Crystal	Symmetry	Case	Functional	Remark	E_f [eV atom⁻¹]	expt.
CoZn2Te3	Imm2	-	GGA-PBE	-	-0.21	-
SrMn2O4	Pnma	-	PBE+U	-	-2.33	-
orthorhombic TaTiSi2	Cmmm, No. 65	-	r²SCAN	doubtful: it includes the strain energy of another functional's geometry	-0.37	-
tetragonal Na2CaH2Cl2	P4/mmm, No. 123	-	PET-MAD-S 1.6+D3(BJ) (machine-learned potential)	-	-1.31	-
monoclinic Rb4BaV5O15	C2/m, No. 12	-	PBE+U	-	-2.27	-
tetragonal BaSr2PAs	P4mm, No. 99	-	PET-OMat-S+D3(BJ) (machine-learned potential)	-	-0.87	-
tetragonal BaPd2P2	P4/mmm, No. 123	-	GGA-PBE	-	-0.80	-
HfTi2W3N6	P3m1	-	LDA	-	-1.50	-
tetragonal Sr2SnTiO6	I4/m, No. 87	-	r²SCAN	-	-3.01	-
monoclinic SnGeSi6	Cm, No. 8	Cm site ordering, fraction of unlike pairs = 50%	MS2	doubtful: it includes the strain energy of another functional's geometry	0.11	-
Ga2AlPAs2	Imm2	-	PBE+D4	-	-0.39	-
β-FeB	Pnma	-	GGA-PBEsol	-	-0.12	formation enthalpy -71.13 kJ/mol (298 K)
orthorhombic WGeO4	Pmn2_1, No. 31	-	GGA-PBEsol	doubtful: it includes the strain energy of another functional's geometry	-1.82	-
tetragonal LaLuAl2O6	I-42m, No. 121	-	GGA-PBE	-	-3.25	-
MoTi2Se6	C2/m	-	PET-OMAD-S (machine-learned potential)	doubtful: it includes the strain energy of another functional's geometry	-0.91	-
fluorite-type CoSi2	Fm-3m, No. 225	-	PET-OMat-S (machine-learned potential)	-	-0.44	formation enthalpy -24.6 kcal/mol (298 K)